DFT results

- BaIrO6Sr2 (space group C2/m): r²SCAN E_f -2.21 eV/atom
- Cu7Ga2Zn2 (space group Imm2): HSE (remark: doubtful: it includes the strain energy of another functional's geometry) E_f -0.06 eV/atom
- Ge3MoNb4 (space group I4/mcm): r²SCAN E_f -0.49 eV/atom
- Ba2GeP2 (space group P2_1/c): r²SCAN E_f -1.05 eV/atom
- Bi2O6U (space group P-3m1): HSE E_f -2.02 eV/atom
- IrPt4Rh3Sc4Zn4 (space group P-43m): GGA-PBEsol E_f -0.83 eV/atom
- ordered Sn0.5Ge0.5 (space group C2/m): PBEsol+SOC (remark: doubtful: it includes the strain energy of another functional's geometry) E_f 0.08 eV/atom
- Au2In2Pd3Sn (space group R3m): GAM (remark: doubtful: it includes the strain energy of another functional's geometry) E_f -0.18 eV/atom
- Au2CsRbS4 (space group P4/m): PET-MAD-S 1.6 (machine-learned potential) E_f -0.73 eV/atom
- Sc2NiAl4Ge2 (space group I4/mmm): PET-OMat-S (machine-learned potential) E_f -0.57 eV/atom
- BrCsHgI2 (space group P2_1/m): DFT-LDA (remark: doubtful: it includes the strain energy of another functional's geometry) E_f -1.14 eV/atom
- Pb2SeSn2Te3 (space group Cm): HSE (remark: doubtful: it includes the strain energy of another functional's geometry) E_f -0.36 eV/atom
- Ge2O6Ti (space group C222): GGA-PBEsol E_f -2.12 eV/atom
- HfN8Ti5Zr2 (space group R3m): r²SCAN E_f -1.90 eV/atom
- Cd4ZnSSe4 (space group R3m): HSE E_f -0.78 eV/atom
- MoSe6VW (space group Cm), free-standing 2D crystal, 1L: HSE06+D3(BJ) (remark: doubtful: it includes the strain energy of another functional's geometry) E_f -0.55 eV/atom
- Ca4CuNi3Si8 (space group C2/m): HSE E_f -0.48 eV/atom
- MoS12Sr2W3 (space group C2): GGA-PBEsol E_f -0.84 eV/atom
- B6HfV2 (space group P6/mmm): GGA-PBEsol E_f -0.82 eV/atom
- CoCu3Ni4 (space group P3m1): HSE (remark: doubtful: it includes the strain energy of another functional's geometry) E_f 0.01 eV/atom
- Pt3Sn4 (space group C2/m): PET-OMat-S (machine-learned potential) E_f -0.48 eV/atom
- Mo3NbS4Se4 (space group P-6m2): r²SCAN+D3(BJ) E_f -0.93 eV/atom
- geikielite (MgTiO3) (space group R-3): r²SCAN E_f -3.24 eV/atom; vs measured: formation enthalpy -1573 kJ/mol (geikielite, rhombohedral, 298 K)
- HfS4Se4Ti2Zr (space group C2/m): rev-vdW-DF2 E_f -1.43 eV/atom
- N3Y2Zr2 (space group C2/m): PET-OMat-S (machine-learned potential) E_f -1.57 eV/atom
- Pt3SSe3Te2 (space group Cm): PET-OMAD-S (machine-learned potential) E_f -0.38 eV/atom
- NiRu4Zr5 (space group P4/mmm): GGA-PBEsol E_f -0.57 eV/atom
- CIn2Y6 (space group Fm-3m): r²SCAN E_f -0.57 eV/atom
- AsO4Tl3 (space group P6_3): r²SCAN E_f -1.21 eV/atom
- BeCdSnSiP4 (space group I-4): PET-OMat-S+D3(BJ) (machine-learned potential) E_f -0.16 eV/atom
- SrHOCl (space group P63mc): AM05 (remark: doubtful: it includes the strain energy of another functional's geometry) E_f -2.24 eV/atom
- AuGaMg2Se4 (space group I-42m): HSE E_f -0.92 eV/atom